With DFT-r2SCAN, we obtain for SeTi3 in Cmcm a net spin moment of 0.0 Bohr magnetons per atom.